Simulation summary

| Formula | Space group | Case | Theory | Result |
|---|---|---|---|---|
| NbWMo₂Se₈ | #156 | 8 GPa | PBE+D3(BJ) | computed energy band gap 0.0 eV |
| InGaSe2 | I222 | -0.75% biaxial strain in the (001) plane | PET-OMAD-S (machine-learned potential) | E_strain 0.601 meV/atom; mean in-plane stress (negative in compression) -0.532 GPa |